Simulation summary

Formula; Symmetry; System; Method; Result
Th2AlH4; I4/mcm, tetragonal; -; r2SCAN+SOC; volume 13.5 Å³/atom
ordered Ge0.5Si0.5O2; P2, monoclinic; -; AM05; calculated band gap 4.02 eV
ScTaO4; P-4m2, tetragonal; -; GGA-PBEsol; "lattice constant a 3.482 Å; lattice constant c 5.138 Å; density 7.729 g/cm³; mean distance to the nearest neighbour 2.012 Å; shortest distance from O to its first shell of neighbours 1.976 Å; longest distance from O to its first shell of neighbours 2.048 Å"
ordered MoSSe0.5Te0.5; P3m1, trigonal; [0001] axis strained uniaxially by +1%; PBE+D3(BJ); "lattice constant a 3.260 Å; lattice constant c 12.76 Å; density 6.543 g/cm³; mean distance to the nearest neighbour 2.501 Å; shortest distance from Mo to its first shell of neighbours 2.426 Å; longest distance from Mo to its first shell of neighbours 2.698 Å"